First-principles data

alpha-quartz SiO2 (P3221), Te on O's site, net spin 2 μB at charge +2 and 1 μB at charge +1, in a metastable form at charge +2 by HISS (remark: such values missed their lab check) → reorganisation energy λ for q = +2, starting at the q = +1 equilibrium geometry 2.51 eV, reorganisation energy λ for q = +1, starting at the q = +2 equilibrium geometry 1.66 eV
an isolated pair of neutral Kr and Tl atoms, lowest electronic state found, relative to the separate atoms by scalar-relativistic PBE0 (remark: not checked against measurements; lacks spin-orbit coupling, which matters here) → E_int at R = 3 Å 0.168 eV, E_int at R = 3.25 Å 0.045 eV, E_int at R = 3.5 Å 0.000 eV
zinc- and titanium-codoped wurtzite AlN, with 8.33% and 8.33% of cation sites occupied, respectively, (0001) growth plane, +2% biaxial strain, disorder represented by a single quasi-random Al40Zn4Ti4N48 supercell by r²SCAN+rVV10 (remark: not checked against measurements) → static dielectric constant in the c-plane, strain-clamped 9.15, static relative permittivity εr along c at constant strain 12.33
wurtzite-type Al0.67Sc0.33N(0001) capacitor with C-terminated TaC(111) electrodes at zero bias, 8-cation-plane alloy slab with ordered zigzag chains of the minor cation, TaC in the NaCl structure epitaxially strained to the slab, atomically abrupt contacts, no domain walls by r²SCAN+rVV10 (remark: the same calculation in HSE06 missed its lab check) → electron Schottky barrier height with polarization pointing away from the interface 1.79 eV, φBn at the interface where P points from the film into the electrode 2.21 eV, hole SBH at the interface on the tail side of the polarization vector 1.59 eV, Schottky barrier for holes ΦBp (P toward the contact) 1.17 eV
pristine (100) surface of TiN, reaction MoO2Cl2 → MoO2Cl* + Cl* at a full inhibitor layer of bis(dimethylamino)dimethylsilane (bound by SiMe2(NMe2)2 → SiC4H12N* + C2H6N*; 1.1 per nm²), 1.78 nm² supercell, gas pressure 10 Pa by transition-state theory on r²SCAN+rVV10 (remark: not checked against measurements; from a constrained structure, not a true saddle; with estimated vibrations) → kB T² d ln k/dT for the reaction from the adsorbed state at 400 °C 0.43 eV, log10 A (s⁻¹), reaction from the adsorbed state, 400 °C 13.2, log10(k/s⁻¹) from the adsorbed state at 400 °C 10.0, log10 kr (reverse reaction, kr in s⁻¹) at 400 °C 9.0, log10(forward TOF / s⁻¹) at 400 °C, without the back reaction 4.2
W (110), bare, HfI4 adsorbed on a full inhibitor layer of bis(dimethylamino)dimethylsilane (bound by SiMe2(NMe2)2 → SiC4H12N* + C2H6N*; 1.3 per nm²), less one molecule per cell,, 1.48 nm² surface unit cell by transition-state theory on r²SCAN+rVV10 (remark: not checked against measurements; with estimated vibrations) → Arrhenius activation energy for molecular desorption (250 °C) 4.48 eV, log10(A_des / s⁻¹) for molecular desorption at 250 °C 18.8, log10 of the first-order rate constant for molecular desorption in s⁻¹ at 150 °C -34.6, log10 of the first-order rate constant for molecular desorption in s⁻¹ at 250 °C -24.3, log10 of the first-order rate constant for molecular desorption in s⁻¹ at 350 °C -17.4
surface reaction CH3CH(CH3)NC(CH3)NC(CH2)CH3_ads → CH3CH(CH3)NC(CH3)N_ads + CH3CCH2_ads at the Al-terminated (001) surface of θ-CuAl2 by RPBE//rev-vdW-DF2 (remark: not checked against measurements) → ΔEr (each adsorbed species calculated separately) -1.46 eV
rutile germania (P4_2/mnm), V(O) center, charge +2, atom: O with 3 Ge at 1.82 to 2.14 Å, 2.2 Å from the defect by PBEsol ΔSCF on r²SCAN geometries (remark: such values missed their lab check) → O 1s core-level shift relative to the perfect crystal 1.12 eV
non-polar Pbcn phase of HfO2 with 6.25% of the cations replaced by Ti, on a (111) polar-phase template at +1% epitaxial strain, in its own energetically favored orientation, one Hf30Ti2O64 quasirandom configuration by r²SCAN+rVV10 → effective coordination number of titanium 5.4, d_mean(Ti), bond length 1.951 angstrom, effective coordination number of hafnium 5.9, d_mean(Hf), bond length 2.087 angstrom, effective coordination number of oxygen 2.9, d_mean(O), bond length 2.078 angstrom
Ta (tantalum) (Im-3m), freestanding [100]-oriented nanowire, 1.52 nm in diameter,, 33-atom repeat unit, axial transport at 300 K by PBEsol on rescaled r²SCAN geometries (remark: not checked against measurements; a slightly lower magnetic state may exist) → ballistic conductance 26.6 G₀, specific ballistic conductance Gb/A 1.16 ×10¹⁵ S/m², (G_bal/A)/(G_bal/A)_bulk 0.628, (σ/τ)/(σ/τ)_bulk at equal constant τ 0.405
interstitial H in amorphous In-Ga-Zn oxide (In:Ga:Zn = 3:2:1), mean over sites by DFT-HSE06 (remark: a learned potential made the glass; not checked against measurements) → lowest single-hop barrier for proton transfer to another O, charge +1 0.66 eV
a Ge dangling bond (backed by three Ge) near the interface of GeO2 on Ge(001), 1.5 Å into the Ge from interface 2, total charge 0, reaction: Ge• + HF → Ge-F + H by DFT-HSE06 (remark: one path at one site in one model; the released atom ends up bonded, not free; not checked against measurements) → energy of the final state with respect to the neutral dangling bond plus free HF 0.75 eV, reaction energy referenced to isolated reactants, with the products fully separated 1.83 eV
beta-gallium(III) oxide (C2/m), As(O) center, 3-coordinated O site shared by two Ga tetrahedra, net charge -1, arsenic shifted off the lattice site, phonon–carrier scattering omitted, orientation-averaged by r²SCAN + T-matrix and Boltzmann transport (remark: this method missed its lab check on dopants that give free carriers; the defect's scattering is probably a little low) → lattice thermal conductivity at room temperature for a defect concentration of 1 × 10¹⁷ cm⁻³ 18.7 W m⁻¹ K⁻¹, κL at room temperature with 1 × 10¹⁸ defects/cm³ 18.6 W m⁻¹ K⁻¹, lattice thermal conductivity (LTC) with 1 × 10^19 defects/cm^3 at room temperature 17.9 W m⁻¹ K⁻¹, lattice thermal conductivity at room temperature for a defect concentration of 1 × 10²⁰ cm⁻³ 13.8 W m⁻¹ K⁻¹, 300 K lattice thermal conductivity at a defect density of 1E21 cm-3 6.91 W m⁻¹ K⁻¹
α-gallium nitride, N(Ga) center, net magnetization 1 μB (q = +3), 0 μB (q = +2) by DFT-HSE06 → mass-weighted displacement ΔQ between charge states +3 and +2 1.93 amu^½ Å, largest single-atom relaxation between charge states +3 and +2 0.17 angstrom
tetragonal (P42/nmc) HfO2 with Si on 3.12% of the cation sites and uncompensated vacancies on 3.12% of the O sites, stress-free, one quasi-random Hf31SiO62 cell by DFT (LDA) (remark: not checked against measurements; the cell is held, and may deform if free) → orientationally averaged ε∞ 5.57
amorphous In-Zn-O with In:Zn = 1:3, metal with a share of the trapped electrons at interstitial H (charge -1; with two electrons trapped on metals) by LAK ΔSCF on r²SCAN geometries (remark: not checked against measurements; a learned potential made the glass; without the cell's charged background, about 0.2 eV higher per unit of positive charge; most sites may ionize in a larger cell; some sites include a lasting rearrangement of the glass; most sites are probably less stable than at charge +1) → mean In 3d core-level binding-energy shift over 14 In sites (relative to the In mean in the defect-free film) -0.51 eV, minimum In 3d core-level shift (CLS) across 14 In sites, referenced to the mean In binding energy in the defect-free film -0.90 eV, shift in In 3d core-electron binding energy (ΔCEBE) from the In average of the film without defects, maximum of 14 indium sites -0.20 eV, mean In 3d binding energy of the 4 sites bound to 3 O minus that of all In atoms in the defect-free film -0.62 eV, mean In 3d binding energy of the 8 sites bound to 4 O minus that of all In atoms in the defect-free film -0.49 eV, mean Zn 2p core-level binding-energy shift over 9 Zn sites (relative to the Zn mean in the defect-free film) -0.40 eV
O in place of N at the 180° domain wall on (21-30) in wurtzite AlN, an IDB* with a kink every 2½ cells, whose step moves those kinks, at +4% biaxial strain across the polar axis, charge +1, one defect per 83 Å² of wall by r²SCAN on r²SCAN+rVV10 geometries (remark: not checked against measurements; uncorrected for its images' field, which can attract the wall) → defect binding energy at the domain wall, where positive values favor binding 0.101 eV, defect energy offset between the two domains, magnitude 0.000 eV
the gas-phase dissociation HfCl(NH2) → Hf(NH2) + Cl by B2GP-PLYP-D3(BJ)//ωB97X-D3(BJ) (remark: not checked against measurements; the spin-orbit correction may lower a closed shell slightly too much) → bond cleavage energy at 0 K 5.25 eV
F-covered Ir(111) at a coverage of 7.9 F atoms/nm², starting from the clean surface, reaction 1/2 F2(g) → F(surface), surface unit cell of 0.76 nm² by rev-vdW-DF2//r²SCAN+rVV10 (remark: r2SCAN+rVV10 missed its lab check) → mean differential reaction energy over the range from zero to this coverage -2.41 eV, mean energy change of the reaction on going from 5.2 nm⁻² to this coverage -2.37 eV
Σ99 (771)/[1-10] symmetrical tilt grain boundary in face-centered cubic copper by DFT-r2SCAN → site-to-nucleus distance of the largest interstitial site 2.00 angstrom
reaction C6H6* → cyclo[CCHCHCHCHCH]* + H* on Si-terminated C54-TiSi2(111) by r²SCAN+rVV10//rev-vdW-DF2 (remark: the same calculation in rev-vdW-DF2 missed its lab check) → transition-state energy relative to the adsorbed reactant 1.08 eV, ETS relative to the gas-phase reactant 0.59 eV
free-standing HfO2 slab (parent phase: polar orthorhombic Pca21, orientation: (001), cation layers: 6), polar c axis, 2 NH3 adsorbed on each surface per 26 Å² cell, surfaces labeled by the as-cut polarization by r²SCAN+rVV10 (remark: not checked against measurements; the film left that phase as it relaxed, and what it became depends on the search) → excess normal force per unit width per face along the 5.01 Å cell edge (positive in tension) -10.25 N/m, excess in-plane normal force per unit width per face perpendicular to the 5.01 Å cell edge (positive in tension) -3.77 N/m, absolute in-plane excess shear stress per surface parallel to the 5.01 Å cell edge 0.01 N/m
low-density a-InGaZnO4 model with ρ = 4.75 g·cm⁻³, O atom (bonded to 2 Ga and 1 Zn; 2.78 Å from the defect) at interstitial H (charge +1; as a hydroxyl; nearest metals Zn at 2.4 Å, Ga at 2.5 Å, Ga at 2.6 Å, In at 2.8 Å and In at 3.0 Å) by LAK on r²SCAN geometries (remark: such values missed their lab check; a learned potential made the glass; includes a lasting rearrangement of the glass) → oxygen-17 quadrupolar coupling C_Q 4.96 MHz
the gas-phase dissociation InCl(NH2)⁺ → In(NH2) + Cl⁺ by ωB97M-V//ωB97X-D3(BJ) (remark: not checked against measurements) → energy change on dissociation at 0 K 7.86 eV
vapor-phase InH2(OH2) splitting into neutral InH2 and H2O fragments by B2GP-PLYP-D3(BJ)//ωB97X-D3(BJ) (remark: not checked against measurements) → bond cleavage energy at 0 K 0.34 eV
Mo (110), bare, reaction [C5H7O2]* + Mo(CO)6 → [C5H7O2]Mo(CO)5* + CO at a full inhibitor layer of acetylacetone (enol) (bound by Hacac → C5H7O2* + ½ H2; 3.3 per nm²), 1.54 nm² supercell, gas pressure 10 Pa by transition-state theory on r²SCAN+rVV10 (remark: not checked against measurements; an unconfirmed saddle; with estimated vibrations) → log10 of the net rate per site in s⁻¹ at 150 °C, ignoring competing reactions -24.6, log10 of the net rate per site in s⁻¹ at 250 °C, ignoring competing reactions -20.6, log10 of the net rate per site in s⁻¹ at 350 °C, ignoring competing reactions -17.8
rock salt AlN with Lu on 41.7% of the cation sites, stress-free, one quasi-random Al28Lu20N48 cell by DFT (LDA) (remark: the same calculation in r2SCAN+rVV10 missed its lab check) → energy relative to the wurtzite phase 119.2 meV per formula unit
gaseous WCp(CO)(NO), name: carbonyl(cyclopentadienyl)(nitrosyl)tungsten by binary-encounter-Bethe (BEB) theory on Hartree-Fock orbitals with an ωB97M-V threshold (remark: not checked against measurements; its ionization threshold is unsure; Hartree-Fock's electronic state may differ from DFT's; a ground state's spin is unsure) → total electron-impact ionization cross section at the peak 21.3 Å², incident electron energy at maximum ionization cross section 78 eV
adsorbed WCl5 on the hydroxylated (-111) surface of monoclinic ZrO2, with 4.5 bridging OH groups per nm², 0.75 intact molecules per nm² by r²SCAN+rVV10 (remark: not checked against measurements; a bond of the surface opens) → adsorption energy, negative when adsorption is favourable -3.38 eV
Cl_Se substitution with a neighbouring V_Se on the far side of free-standing 1L 2H-WSe2 by DFT-HSE06 (remark: such sites, shapes and spins missed their lab check) → net spin polarization N_↑ − N_↓ in the -1 charge state 0.0 μB, nearest-neighbour Cl–W distance in charge state -1 2.42 angstrom, Bader net charge on chlorine in charge state -1 -0.61 e
dissociation of gaseous Mg(OAc)2⁻ into Mg(OAc)⁻ and OAc by ωB97M-V//ωB97X-D3(BJ) (remark: not checked against measurements; the ion is at best metastable) → energy change on dissociation at 0 K 4.42 eV
amorphous Ta2O5 with 4.7 OH per nm², reaction O-H* + Mo(PhEt)2 → O-Mo(PhEt)(PhEt·H)* (Mo(PhEt)2 = bis(ethylbenzene)molybdenum), 1.27 nm² cell, gas at 10 Pa by transition-state theory on r²SCAN+rVV10 (remark: this method missed its lab check on sticking probabilities; a lower path may exist; crowded by its periodic images; one patch of a glass that a learned potential made; the slab has a lower form) → kB T² d ln k/dT for the reaction from the adsorbed state at 250 °C 1.24 eV, log10 A (s⁻¹), reaction from the adsorbed state, 250 °C 12.5, log10(k/s⁻¹) from the adsorbed state at 250 °C 0.6, log10(forward TOF / s⁻¹) at 250 °C, without the back reaction -1.5